Simulation summary

[MGGAC] MgTiRh4Zn2 in P4/mmm, shear strain of +3.6% between the [100] and [001] directions: DOS within ~0.2 eV of EF = 0.351 states/eV per atom
[r²SCAN+D3(BJ)] fcc argon in Fm-3m (remark: doubtful): lattice parameter a = 5.296 Å, ρ_calc = 1.787 g/cc, average distance from each atom to its closest neighbor = 3.744 Å, shortest Ar–neighbor distance in the first coordination shell = 3.744 Å, maximum first-shell bond length around argon = 3.744 Å; vs experimental value: a = 5.3 Å (fcc, very low temperature), density = 1636 kg/m³ (solid)
[r²SCAN0] CuAu-ordered copper indium disulfide, +0.5% uniaxial strain parallel to [110]: calculated lowest direct band-gap energy E_dir = 2.106 eV, optical transition energy (median) = 7.080 eV; vs experimental value: unstrained CuInS2 (chalcopyrite, I-42d): band gap = 1.53 eV
[r²SCAN] Pb2SnMgTe4 in R-3m: reciprocal of the direction-averaged inverse hole effective mass = 0.137 m0
[PBEsol+DMFT] FeRh2Te4 in P-1: largest lasting magnetic moment of any d shell in the paramagnetic regime = 1.191 μ_B, max. instantaneous d moment = 1.950 μ_B, ratio of the quasiparticle effective mass to the band mass = 2.340
[HSE06] Ga2TaSbO8 in Cmmm, at 12 GPa: calculated lowest direct band-gap energy E_dir = 3.808 eV
[RPA@r²SCAN] NTe in Cmcm, relaxed from Cmcm: enthalpy of formation = 1.00 eV/atom
[HSE06] Li5NI2 in Immm, using the Li5NBr2 cell parameters (remark: doubtful): reciprocal of the direction-averaged inverse hole effective mass = 1.487 m0
[WC] Zr2VFe3 in R-3m, spins parallel: total magnetic moment per atom = 0.34 μB/atom
[PET-OMAD-S (machine-learned potential)] NbV2Ge2Si4 in Fmm2 (remark: without LO-TO splitting): top zone-centre optical mode = 359 1/cm
[r²SCAN] Au6In5 in C2/m: lattice parameter a = 28.80 Å, lattice constant b = 4.458 Å, c-axis length = 3.643 Å, ρ_calc = 12.52 g/cc, average distance from each atom to its closest neighbor = 2.761 Å, angle between the a and c axes of the conventional cell = 95.49 °
[r²SCAN] Li2MgTiS4 in I-4: enthalpy of formation = -1.54 eV/atom
[PET-OMat-S (machine-learned potential)] Zn3Cd3SSe5 in P3m1: shear modulus (VRH average) = 19.03 GPa, E_Hill = 50.58 GPa, second-order elastic constant C11 = 71.92 GPa, second-order elastic constant C12 = 36.94 GPa, second-order elastic constant C13 = 32.97 GPa, second-order elastic constant C33 = 96.94 GPa
[MS2] LiAlO2 in Aem2 (remark: doubtful: it includes the strain energy of another functional's geometry): energy relative to the I-42d ordering = 91.88 meV/atom
[HSE06] Bi2Ge2Se7 in C2/m: calculated energy band gap = 0.40 eV
[LDA] SrPbPCl in Pmm2 (remark: doubtful): reciprocal of the direction-averaged inverse hole effective mass = 1.277 m0
[HSE06] NbCo3NiAg in R3m, under an applied pressure of 6 GPa: total magnetic moment per atom = 0.84 μB/atom
[HSE12] GePbC in I4_1md: DOS within ~0.2 eV of EF = 0.388 states/eV per atom
[RPA@r²SCAN] LaPdCuLi in R3m: enthalpy of formation = -0.37 eV/atom
[HSE06] ScCuHf2N4 in Cmcm: calculated energy band gap = 1.08 eV
[LDA] MnCoNi6 in Pmm2, +1.5% uniaxial strain parallel to [001]: DOS within ~0.2 eV of EF = 1.133 states/eV per atom, spin polarisation in the vicinity of the Fermi level = -60.64 %, highest spin magnetic moment among all atomic sites = 3.282 μ_B
[LDA] Ge2N2O in Cmc2_1, +1% uniaxial strain parallel to [010]: calculated energy band gap = 3.34 eV
[r²SCAN] ZnSnS in P3m1: volume per atom = 20.7 Å3/atom
[PBEsol] PuAsTe in P4/nmm: enthalpy of formation = -0.99 eV/atom